Relaxed structures from a DFT study of Al on Zn's site near the interface of amorphous Al2O3 on amorphous InGaZn4O7

They can include metastable forms and reference structures, such as a clean host or a free molecule. Learned potentials proposed many of the starting structures, and made any amorphous part.

A periodic cell (Al53Ga11In11O155Zn43, net moment 1 μB), relaxed in r2SCAN:
273
Lattice="11 0 0 0 11 0 0 0 25.5228" pbc="T T T"
Zn 3.621 4.508 0.018
Al 3.708 1.465 0.119
O 8.445 7.631 0.112
O 2.233 0.506 0.226
O 5.614 4.022 0.154
Al 10.705 4.349 0.275
Zn 2.126 7.086 0.431
Zn 5.058 8.611 0.401
Ga 6.684 0.477 0.525
In 7.41 5.67 0.6
O 7.024 9.705 0.59
O 3.175 8.922 0.812
Zn 10.162 7.187 0.922
Zn 8.681 2.234 1.415
O 2.992 5.684 1.387
O 5.984 7.164 1.436
O 10.556 1.342 1.562
O 4.07 1.93 1.767
O 6.959 1.321 2.137
O 7.799 3.92 2.061
O 10.927 4.297 2.053
O 0.843 7.501 2.103
In 7.728 8.379 2.113
In 5.766 3.17 2.351
Zn 4.452 6.485 2.425
O 8.827 6.509 2.378
Zn 1.391 5.568 2.574
Zn 2.396 8.861 2.697
Zn 10.77 10.81 2.776
O 9.563 9.279 2.933
Ga 3.098 0.917 3.046
Zn 0.376 2.661 3.127
O 1.717 10.633 3.065
O 4.878 4.844 3.345
In 8.988 4.772 3.618
Zn 10.577 7.711 3.669
O 3.815 7.878 3.653
O 6.986 9.52 3.656
O 2.192 2.38 3.787
O 4.462 10.945 3.797
Zn 6.372 0.577 3.858
O 5.537 2.461 4.425
O 1.97 5.421 4.441
Zn 5.282 8.942 4.469
O 10.233 3.29 4.646
Ga 8.685 9.975 4.588
O 10.318 0.14 4.732
In 3.435 3.796 4.719
Zn 5.75 5.748 4.858
O 0.999 8.363 4.897
O 9.98 6.252 4.985
Zn 2.646 7.232 5.12
O 7.594 5.01 5.236
Zn 1.057 10.329 5.266
O 7.716 0.387 5.36
O 6.398 7.377 5.586
Zn 4.376 0.565 5.675
In 0.392 4.772 5.754
O 9.009 8.594 5.762
Zn 9.479 1.565 5.88
Ga 8.178 6.837 5.915
O 4.687 4.646 6.112
O 2.526 0.263 6.162
In 6.507 3.238 6.188
O 5.077 9.762 6.223
O 1.907 3.566 6.651
In 10.809 7.95 6.676
O 3.329 7.706 6.85
Zn 6.687 10.782 6.926
Zn 1.587 1.639 7.032
O 5.471 1.449 7.066
O 8.257 2.458 7.126
Zn 5.428 8.145 7.266
O 0.633 6.147 7.428
O 0.846 9.554 7.418
Zn 2.943 9.61 7.362
O 10.76 1.484 7.562
O 8.802 6.883 7.73
Zn 4.726 5.098 7.997
O 6.301 4.024 8.217
Zn 2.41 6.783 8.24
O 6.799 9.571 8.424
Zn 9.746 2.869 8.515
Ga 2.023 3.833 8.52
Zn 4.281 1.183 8.577
O 5.636 6.738 8.555
Zn 0.098 10.857 8.63
Zn 7.032 2.318 8.773
O 2.615 2.119 8.906
Zn 7.338 5.617 8.866
Zn 10.29 5.71 8.936
O 3.906 10.296 8.931
O 3.161 5.115 9.15
In 8.406 8.49 9.18
O 8.835 4.467 9.336
O 0.441 3.997 9.412
O 9.565 10.146 9.684
O 5.728 1.386 9.943
O 2.374 7.737 9.855
O 8.601 2.038 10.057
Zn 5.731 10.213 10.066
O 10.443 7.155 10.233
O 1.202 10.979 10.253
O 7.555 7.064 10.437
Zn 5.551 7.275 10.408
In 2.876 9.613 10.683
Ga 8.594 0.371 10.812
In 2.174 1.707 10.988
Ga 1.085 7.272 11.047
Ga 8.452 3.677 11.088
Zn 3.483 5.114 11.225
O 6.63 3.908 11.336
O 4.79 8.838 11.256
O 7.218 10.338 11.329
Ga 5.442 2.474 11.385
Zn 0.433 4.397 11.368
Zn 10.825 10.008 11.402
O 3.742 3.193 11.559
Zn 9.003 6.945 11.745
O 3.498 0.313 11.828
O 9.629 4.939 11.833
O 1.71 5.78 12.041
O 4.952 6.139 11.954
O 1.206 8.816 12.042
O 9.796 0.424 12.191
O 0.745 2.666 12.172
O 9.407 8.645 12.654
Zn 6.49 5.304 12.757
O 8.462 2.639 12.87
Zn 4.74 7.841 12.985
Zn 7.753 9.582 13.02
O 5.653 1.62 13.126
Ga 10.193 1.988 13.133
Al 4.135 0.535 13.426
O 8.01 6.228 13.611
Zn 0.024 8.596 13.682
Zn 9.672 5.274 13.782
O 3.009 7.534 13.872
Zn 4.303 3.284 14.005
Al 1.994 6.078 14.007
Ga 7.118 2.433 14.101
Zn 1.581 2.68 14.149
O 6.345 8.319 14.114
O 2.714 4.436 14.219
O 0.208 6.673 14.21
O 3.211 1.669 14.305
O 6.184 4.079 14.322
O 4.231 9.982 14.343
O 0.209 1.244 14.424
O 10.512 3.718 14.393
O 7.213 10.634 14.606
O 1.241 9.623 14.85
Al 2.861 8.914 14.944
Al 7.58 7.307 14.967
Al 5.794 9.755 15.254
Al 0.368 10.998 15.566
O 7.794 1.898 15.757
O 9.055 7.815 15.842
Al 8.127 0.191 15.973
Al 5.883 4.78 16.043
O 4.34 5.71 15.997
O 1.802 6.017 15.973
Al 0.16 6.718 16.036
O 9.709 10.423 15.964
O 4.581 3.268 16.137
Al 10.739 3.774 16.11
Al 2.952 4.45 16.123
O 6.828 6.375 16.24
O 1.478 3.264 16.252
O 5.314 0.167 16.554
O 10.086 5.418 16.585
O 3.179 8.394 16.593
O 6.373 8.911 16.713
O 7.381 4.157 16.984
Al 9.723 8.964 16.973
O 0.89 0.542 17.079
Al 4.825 1.802 17.076
O 0.321 8.188 17.071
O 9.835 2.864 17.254
Al 3.5 6.505 17.393
Al 1.598 2.013 17.525
Al 7.941 2.532 17.522
Al 8.515 5.395 17.525
O 7.72 0.048 17.726
Al 6.398 7.466 17.803
Al 1.909 8.632 17.833
O 3.274 1.562 17.921
O 3.041 4.744 17.914
Al 6.065 10.259 17.98
O 6.144 2.348 18.193
O 5.011 6.543 18.433
O 7.768 6.626 18.576
O 2.429 7.193 18.645
O 9.447 9.445 18.667
O 2.243 10.028 18.813
O 1.071 2.963 18.922
O 8.76 1.919 19.118
Al 10.17 3.093 19.103
O 9.157 4.603 19.098
O 5.918 8.831 19.084
Al 8.914 0.153 19.241
Al 3.33 0.355 19.208
O 5.083 0.154 19.326
Al 2.462 4.203 19.455
Al 5.726 3.129 19.699
O 3.925 3.176 20.08
O 6.432 4.724 20.07
O 1.112 5.307 20.106
Al 5.149 5.949 20.09
O 0.706 8.405 20.072
Al 9.985 8.534 20.066
Al 8.17 5.654 20.153
O 10.684 0.249 20.256
Al 2 6.982 20.353
Al 1.208 10.125 20.381
O 9.296 7.041 20.49
Al 4.965 8.681 20.58
O 7.736 10.802 20.57
O 2.444 0.463 20.735
O 3.52 5.649 20.677
Al 6.084 0.367 20.869
O 10.516 3.029 20.956
O 3.231 8.404 21.015
O 5.877 2.098 21.129
O 5.762 7.19 21.207
Al 0.553 4.356 21.446
Al 10.735 1.42 21.65
O 9.559 9.229 21.665
O 5.251 10.018 21.679
Al 4.223 2.679 21.813
O 8.365 5.574 22.035
O 2.172 3.746 22.054
O 1.754 6.707 22.198
Al 8.996 7.334 22.217
Al 8.376 10.459 22.248
O 1.06 9.954 22.267
Al 2.382 0.304 22.508
O 9.242 1.11 22.539
Al 3.241 5.412 22.532
O 3.951 1.19 22.744
O 4.675 4.144 22.779
Al 2.817 8.176 22.793
O 1.088 1.546 22.932
O 7.565 8.027 22.935
O 6.824 0.337 22.99
O 10.761 4.804 22.986
Al 5.891 7.294 23.07
O 4.098 6.942 23.224
O 7.519 3.377 23.341
Al 8.933 4.566 23.319
O 10.377 7.538 23.346
Al 10.641 9.377 23.365
Al 5.071 10.612 23.411
Al 7.89 1.666 23.539
O 3.241 9.942 23.568
Al 0.729 6.368 23.698
Al 1.719 3.217 23.766
Al 6.025 4.25 23.918
O 8.95 9.931 23.922
O 2.233 5.098 24.091
O 6.501 5.919 24.106
O 5.721 8.905 24.125
O 1.729 8.055 24.321
Al 7.684 8.867 24.555
O 3.131 2.814 24.758
O 0.379 10.304 24.847
O 5.077 0.477 25.099
O 0.429 2.863 25.067
O 9.07 4.598 25.11
Al 2.143 9.758 25.072
O 8.028 1.475 25.259
O 0.308 5.981 25.444
Al 0.507 1.042 25.517

A periodic cell (Al53Ga11In11O155Zn43, charge +1), relaxed in r2SCAN:
273
Lattice="11 0 0 0 11 0 0 0 25.5228" pbc="T T T"
O 2.083 0.44 0.04
Al 0.535 1.321 0.058
Al 3.631 1.39 0.076
Zn 3.596 4.435 0.056
O 5.535 3.897 0.177
O 8.569 7.749 0.154
Al 10.691 4.548 0.345
Zn 2.229 7.016 0.411
Zn 5.074 8.638 0.385
Ga 6.639 0.485 0.519
Zn 10.507 7.919 0.455
O 6.992 9.716 0.574
In 7.569 5.797 0.658
O 3.194 8.919 0.795
Zn 8.633 2.281 1.382
O 2.998 5.635 1.433
O 6.003 7.194 1.407
O 10.563 1.425 1.577
O 3.983 1.865 1.73
O 6.911 1.342 2.121
O 7.806 3.93 2.063
O 10.899 4.405 2.115
O 0.876 7.608 2.069
In 7.75 8.425 2.11
In 5.734 3.182 2.293
Zn 4.483 6.51 2.398
O 8.661 6.544 2.516
Zn 1.36 5.692 2.583
Zn 2.392 8.888 2.668
Zn 10.786 10.839 2.751
O 9.568 9.336 2.893
O 1.714 10.668 3.025
Ga 3.086 0.934 3.083
Zn 0.379 2.753 3.152
O 4.884 4.864 3.323
In 8.947 4.799 3.647
Zn 10.512 7.69 3.561
O 3.817 7.898 3.631
O 6.977 9.579 3.63
O 2.183 2.416 3.802
O 4.44 10.97 3.839
Zn 6.336 0.621 3.869
O 5.531 2.508 4.381
O 1.97 5.451 4.433
Zn 5.303 8.938 4.455
Ga 8.67 10.014 4.555
O 10.301 0.177 4.706
O 10.22 3.324 4.663
In 3.44 3.832 4.683
Zn 5.747 5.741 4.844
O 0.943 8.361 4.851
O 9.992 6.258 4.989
Zn 2.625 7.29 5.091
O 7.582 5.018 5.281
Zn 0.993 10.307 5.273
O 7.709 0.42 5.354
O 6.36 7.381 5.563
Zn 4.324 0.494 5.727
In 0.398 4.797 5.738
O 8.973 8.598 5.69
Zn 9.455 1.568 5.893
Ga 8.134 6.863 5.903
O 4.665 4.652 6.102
O 2.464 0.231 6.171
In 6.474 3.232 6.189
O 5.121 9.752 6.208
O 1.869 3.573 6.641
In 10.754 7.916 6.62
O 3.28 7.739 6.838
Zn 6.693 10.795 6.923
O 5.433 1.451 7.039
Zn 1.567 1.643 7.031
O 8.229 2.465 7.131
Zn 5.383 8.164 7.269
O 0.608 6.139 7.416
O 0.753 9.536 7.394
Zn 2.822 9.598 7.423
O 10.736 1.489 7.554
O 8.805 6.93 7.702
Zn 4.706 5.107 7.991
O 6.273 4.03 8.212
Zn 2.381 6.781 8.222
O 6.8 9.599 8.433
Zn 9.732 2.868 8.527
Ga 2.003 3.835 8.511
O 5.62 6.75 8.536
Zn 4.27 1.182 8.578
Zn 0.063 10.858 8.627
Zn 7.023 2.339 8.787
O 2.594 2.118 8.874
Zn 7.314 5.619 8.868
Zn 10.272 5.718 8.941
O 3.876 10.295 8.911
O 3.135 5.127 9.127
In 8.397 8.504 9.19
O 8.815 4.476 9.324
O 0.42 3.999 9.4
O 9.549 10.158 9.691
O 2.339 7.761 9.82
O 5.718 1.388 9.933
O 8.592 2.047 10.061
Zn 5.726 10.222 10.072
O 10.424 7.167 10.223
O 1.19 10.98 10.232
O 7.544 7.061 10.419
Zn 5.54 7.275 10.398
In 2.867 9.616 10.686
Ga 8.581 0.382 10.825
In 2.16 1.707 10.973
Ga 1.071 7.281 11.032
Ga 8.44 3.684 11.095
Zn 3.472 5.114 11.229
O 4.781 8.84 11.24
O 6.617 3.914 11.327
O 7.209 10.344 11.338
Ga 5.426 2.48 11.378
Zn 0.426 4.402 11.366
Zn 10.818 10.016 11.407
O 3.72 3.192 11.499
Zn 8.986 6.946 11.744
O 3.494 0.32 11.811
O 9.622 4.946 11.825
O 4.945 6.143 11.942
O 1.703 5.789 12.023
O 1.202 8.821 12.032
O 9.794 0.434 12.192
O 0.738 2.671 12.158
O 9.405 8.648 12.641
Zn 6.476 5.304 12.762
O 8.456 2.646 12.867
Zn 4.741 7.846 12.981
Zn 7.751 9.581 13.026
O 5.645 1.631 13.115
Ga 10.19 2 13.136
Al 4.13 0.538 13.413
O 8.006 6.231 13.602
Zn 0.018 8.588 13.678
Zn 9.672 5.282 13.781
O 3.011 7.538 13.869
Zn 4.311 3.275 14.046
Al 1.999 6.083 14.01
Ga 7.115 2.43 14.102
Zn 1.581 2.689 14.14
O 6.344 8.318 14.108
O 2.721 4.441 14.214
O 0.214 6.67 14.214
O 3.205 1.671 14.29
O 6.184 4.079 14.326
O 4.229 9.986 14.328
O 0.212 1.251 14.418
O 10.511 3.721 14.384
O 7.208 10.635 14.603
O 1.235 9.62 14.835
Al 2.859 8.922 14.938
Al 7.579 7.308 14.965
Al 5.786 9.757 15.25
Al 0.367 10.998 15.553
O 7.79 1.895 15.757
O 9.055 7.822 15.837
Al 8.124 0.188 15.972
O 4.346 5.71 16.006
O 1.814 6.023 15.978
Al 0.17 6.718 16.044
O 9.71 10.427 15.961
O 4.58 3.261 16.148
Al 10.74 3.769 16.104
Al 2.953 4.454 16.13
Al 5.888 4.78 16.051
O 1.481 3.266 16.248
O 6.838 6.371 16.241
O 5.311 0.165 16.55
O 10.091 5.415 16.58
O 3.182 8.421 16.592
O 6.354 8.902 16.707
O 7.38 4.151 16.988
Al 9.728 8.968 16.969
O 0.909 0.525 17.063
Al 4.821 1.793 17.09
O 0.327 8.193 17.077
O 9.841 2.852 17.245
Al 3.501 6.508 17.402
Al 1.599 2.004 17.514
Al 7.943 2.528 17.523
Al 8.523 5.384 17.524
O 7.718 0.029 17.723
Al 6.411 7.463 17.802
Al 1.919 8.661 17.829
O 3.269 1.554 17.935
O 3.049 4.744 17.92
Al 6.056 10.251 17.971
O 6.145 2.333 18.204
O 5.014 6.557 18.441
O 7.771 6.608 18.581
O 2.421 7.212 18.642
O 9.459 9.433 18.671
O 1.077 2.945 18.919
O 2.21 10.039 18.858
O 8.763 1.908 19.109
Al 10.181 3.072 19.098
O 9.168 4.582 19.091
O 5.958 8.831 19.09
Al 8.91 0.143 19.235
Al 3.301 0.368 19.248
O 5.058 0.14 19.324
Al 2.482 4.182 19.457
Al 5.726 3.105 19.714
O 3.923 3.127 20.098
O 6.443 4.697 20.071
O 1.131 5.29 20.095
Al 8.18 5.622 20.148
Al 5.178 5.938 20.086
Al 9.985 8.505 20.064
O 0.711 8.409 20.162
O 10.652 0.247 20.27
Al 2.012 6.969 20.348
Al 1.164 10.146 20.416
O 9.324 6.996 20.481
Al 5.01 8.656 20.579
O 7.728 10.805 20.564
O 3.557 5.601 20.663
Al 6.072 0.35 20.842
O 2.403 0.468 20.793
O 10.533 3.01 20.957
O 3.279 8.358 21.016
O 5.876 2.072 21.149
O 5.821 7.17 21.209
Al 0.565 4.343 21.434
Al 10.719 1.408 21.679
O 9.511 9.19 21.657
O 5.256 10.008 21.669
Al 4.227 2.649 21.84
O 8.383 5.539 22.037
O 2.183 3.721 22.06
O 1.812 6.648 22.171
Al 9.013 7.293 22.203
Al 8.372 10.474 22.23
O 0.939 10.076 22.354
O 9.213 1.122 22.535
Al 3.279 5.353 22.518
Al 2.34 0.319 22.576
O 3.927 1.173 22.788
O 4.695 4.095 22.825
Al 2.941 8.081 22.781
O 6.812 0.317 23.016
O 10.799 4.766 23.004
O 7.612 7.947 23.004
O 1.013 1.576 23.066
Al 5.95 7.23 23.091
O 4.181 6.843 23.204
Al 8.948 4.556 23.341
O 10.42 7.498 23.305
O 7.532 3.372 23.395
Al 10.593 9.322 23.355
Al 5.057 10.581 23.398
Al 7.868 1.655 23.545
O 3.219 9.888 23.535
Al 0.802 6.357 23.683
Al 1.669 3.293 23.777
O 8.947 9.949 23.9
Al 6.031 4.222 23.997
O 2.258 5.087 24.102
O 5.726 8.877 24.094
O 6.536 5.882 24.206
O 1.89 7.902 24.268
Al 7.687 8.887 24.556
O 3.024 2.77 24.794
Al 2.103 9.616 25.037
O 5.026 0.421 25.103
O 0.414 3.049 25.149
O 9.083 4.667 25.129
O 0.279 9.675 25.081
O 8.024 1.45 25.267
O 0.325 6.126 25.443

A periodic cell (Al53Ga11In11O155Zn43, charge +1), relaxed in r2SCAN:
273
Lattice="11 0 0 0 11 0 0 0 25.5228" pbc="T T T"
O 5.648 4.07 0.139
Zn 3.59 4.442 0.059
O 8.486 7.599 0.125
Al 3.907 1.54 0.2
Zn 4.899 8.345 0.227
Al 10.674 4.389 0.26
Ga 6.98 0.546 0.447
Zn 2.033 7.08 0.354
O 7.51 9.87 0.528
In 7.39 5.729 0.556
O 2.793 0.329 0.795
O 3.137 8.722 0.851
Zn 10.168 7.168 0.986
O 2.972 5.7 1.352
O 5.985 7.191 1.412
Zn 8.725 2.401 1.616
O 10.455 1.451 1.719
O 4.175 2.2 1.793
O 7.068 1.422 2.043
O 10.909 4.333 2.026
O 7.82 4.067 2.077
O 0.799 7.47 2.135
In 7.721 8.441 2.072
In 5.83 3.286 2.344
Zn 4.412 6.52 2.401
O 8.867 6.623 2.495
Zn 1.4 5.577 2.566
Ga 3.047 0.845 2.725
Zn 2.328 8.802 2.733
Zn 10.755 10.832 2.794
O 9.537 9.332 2.922
Zn 0.401 2.708 3.136
O 1.647 10.556 3.157
O 4.879 4.911 3.344
O 6.926 9.572 3.587
O 4.413 0.013 3.679
O 2.208 2.313 3.672
In 8.989 4.857 3.684
Zn 10.492 7.731 3.697
O 3.785 7.862 3.674
Zn 6.321 0.626 3.774
O 5.653 2.511 4.353
O 1.986 5.37 4.419
Zn 5.257 8.952 4.42
O 10.229 3.335 4.622
In 3.456 3.726 4.593
Ga 8.638 9.997 4.557
O 10.275 0.137 4.769
Zn 5.691 5.761 4.902
O 0.964 8.313 4.916
O 10.007 6.226 5.057
Zn 2.623 7.201 5.134
Zn 1.046 10.297 5.195
O 7.654 0.39 5.324
O 7.564 5.055 5.266
Zn 4.247 0.508 5.568
O 6.342 7.401 5.59
O 8.983 8.556 5.65
In 0.416 4.762 5.751
Zn 9.427 1.497 5.929
Ga 8.111 6.861 5.936
O 4.622 4.58 6.074
O 2.45 0.201 6.194
In 6.469 3.21 6.184
O 5.011 9.758 6.161
O 1.847 3.513 6.642
In 10.75 7.905 6.678
O 3.295 7.68 6.863
Zn 6.585 10.798 6.873
O 5.346 1.44 6.955
Zn 1.535 1.595 7.045
O 8.212 2.432 7.13
Zn 5.363 8.167 7.261
O 0.615 6.107 7.438
Zn 2.848 9.572 7.394
O 0.788 9.466 7.482
O 10.71 1.448 7.581
O 8.808 6.951 7.719
Zn 4.681 5.084 7.958
O 6.258 4.013 8.193
Zn 2.368 6.759 8.251
O 6.738 9.577 8.378
Zn 4.25 1.153 8.526
Zn 9.73 2.848 8.534
Ga 1.99 3.797 8.505
O 5.608 6.721 8.525
Zn 0.065 10.817 8.639
Zn 7.017 2.336 8.79
O 2.579 2.083 8.881
Zn 7.287 5.6 8.883
Zn 10.261 5.698 8.945
O 3.871 10.27 8.921
O 3.13 5.08 9.123
In 8.333 8.513 9.184
O 8.794 4.46 9.31
O 0.402 3.964 9.392
O 9.521 10.139 9.682
O 5.7 1.373 9.903
O 2.389 7.697 9.873
O 8.579 2.031 10.062
Zn 5.692 10.21 10.055
O 10.436 7.133 10.235
O 1.181 10.951 10.251
O 7.523 7.051 10.417
Zn 5.502 7.255 10.383
In 2.858 9.588 10.693
Ga 8.568 0.363 10.82
In 2.165 1.675 10.97
Ga 1.075 7.25 11.046
Ga 8.429 3.662 11.09
Zn 3.469 5.079 11.217
O 6.606 3.882 11.32
Zn 0.415 4.373 11.348
O 4.779 8.821 11.252
O 7.19 10.318 11.312
Ga 5.417 2.443 11.37
Zn 10.796 9.988 11.401
O 3.718 3.158 11.506
Zn 8.984 6.934 11.724
O 3.492 0.29 11.829
O 9.61 4.922 11.805
O 4.938 6.115 11.932
O 1.696 5.745 12.022
O 1.187 8.799 12.03
O 0.742 2.648 12.146
O 9.776 0.415 12.188
O 9.379 8.64 12.625
Zn 6.469 5.283 12.748
O 8.459 2.631 12.871
Zn 4.733 7.812 12.981
Zn 7.721 9.563 13.014
O 5.65 1.602 13.117
Ga 10.196 1.98 13.124
Al 4.128 0.507 13.431
O 7.999 6.208 13.592
Zn 10.994 8.58 13.662
Zn 9.662 5.252 13.755
O 2.997 7.507 13.852
Zn 4.33 3.247 14.046
Al 1.972 6.053 13.967
Ga 7.119 2.414 14.103
Zn 1.601 2.675 14.116
O 6.331 8.277 14.132
O 2.76 4.43 14.184
O 0.178 6.66 14.155
O 3.221 1.65 14.315
O 6.197 4.067 14.323
O 0.237 1.225 14.387
O 10.53 3.706 14.358
O 4.219 9.953 14.355
O 7.204 10.588 14.621
O 1.228 9.576 14.836
Al 2.85 8.869 14.946
Al 7.598 7.283 14.959
Al 5.777 9.719 15.267
Al 0.384 10.978 15.528
O 7.776 1.865 15.766
O 9.092 7.818 15.795
O 1.753 5.969 15.893
Al 8.123 0.161 15.979
Al 5.9 4.76 16.05
O 4.38 5.733 16.005
Al 0.131 6.705 15.987
O 9.723 10.426 15.954
Al 10.754 3.777 16.077
Al 2.947 4.494 16.084
O 1.5 3.26 16.212
O 4.608 3.269 16.156
O 6.926 6.341 16.284
O 5.315 0.156 16.57
O 10.06 5.406 16.55
O 3.176 8.344 16.597
O 6.323 8.866 16.737
Al 9.764 8.955 16.939
O 0.953 0.499 17.029
O 7.37 4.12 16.988
Al 4.857 1.802 17.1
O 0.34 8.137 17.077
O 9.858 2.84 17.202
Al 3.593 6.516 17.439
Al 1.63 1.983 17.451
Al 7.968 2.517 17.523
Al 8.477 5.402 17.484
O 7.719 10.98 17.73
O 3.296 1.581 17.943
O 3.041 4.776 17.87
Al 6.444 7.465 17.864
Al 1.922 8.589 17.862
Al 6.059 10.23 17.982
O 6.164 2.336 18.249
O 5.08 6.512 18.488
O 7.829 6.638 18.616
O 9.483 9.395 18.634
O 2.526 7.192 18.696
O 1.086 2.942 18.846
O 2.26 10.012 18.81
Al 10.19 3.057 19.043
O 9.138 4.533 19.048
O 8.833 1.845 19.068
O 5.96 8.832 19.14
Al 8.928 0.08 19.237
Al 3.325 0.342 19.203
O 5.074 0.123 19.327
Al 2.432 4.132 19.337
Al 5.728 3.182 19.725
Al 10.049 8.408 19.977
O 3.921 3.29 20.073
O 6.465 4.756 20.125
O 1.251 5.267 20.147
O 0.779 8.361 20.067
Al 8.245 5.612 20.151
Al 5.211 6.012 20.189
O 10.768 0.17 20.275
Al 2.111 6.978 20.412
Al 1.283 10.059 20.415
O 9.509 6.864 20.478
O 7.756 10.882 20.603
Al 5.01 8.774 20.657
O 2.496 0.436 20.764
Al 6.095 0.432 20.802
O 10.583 2.998 20.885
O 3.611 5.811 20.854
O 5.836 2.135 21.15
O 3.271 8.525 21.078
O 5.792 7.285 21.3
Al 0.64 4.276 21.429
O 9.447 9.117 21.463
Al 10.822 1.394 21.578
Al 4.115 2.791 21.836
O 5.342 10.128 21.757
O 8.317 5.624 22.045
O 2.222 3.653 22.105
Al 9.038 7.402 22.148
Al 8.528 10.425 22.227
O 1.79 6.799 22.286
O 1.221 9.833 22.331
Al 2.471 0.333 22.549
O 9.353 1.105 22.488
Al 3.306 5.571 22.653
O 3.984 1.284 22.787
O 4.667 4.221 22.834
Al 2.722 8.383 22.844
O 1.109 1.504 22.886
O 10.76 4.763 22.922
O 7.631 8.098 22.98
Al 5.934 7.415 23.131
O 7.052 0.282 23.202
Al 8.928 4.623 23.304
O 10.405 7.496 23.307
O 7.562 3.361 23.402
O 4.075 7.154 23.399
Al 8.083 1.682 23.532
Al 5.211 10.711 23.493
Al 0.664 6.249 23.621
Al 10.983 9.254 23.639
O 3.322 10.087 23.742
Al 1.681 3.093 23.784
Al 6.05 4.286 23.91
O 9.28 9.868 23.874
O 2.224 5.107 24.098
O 6.487 5.972 24.096
O 5.829 9.004 24.242
O 1.537 8.383 24.4
Al 7.899 8.925 24.554
O 3.027 2.738 24.853
O 0.253 2.87 24.999
O 0.519 10.641 25.036
O 5.362 0.725 25.091
O 9.055 4.695 25.093
O 8.716 1.46 25.222
Al 2.25 9.95 25.312
Al 10.638 1.172 25.428
O 0.305 6.004 25.402
